First-principles data

cubic PdSn$_{2}$ in Fm$\bar{3}$m by vdW-DF2 → bulk modulus 53 GPa
ScTaO4 in P21/c by PBEsol → bulk modulus 208 GPa
orthorhombic InGa$_{3}$AsBi$_{3}$ in Amm2 by MACE-MPA-0 (machine-learned potential) → bulk modulus 42 GPa
Mg2La2CuAgP4 in Cm by PBEsol → bulk modulus 80 GPa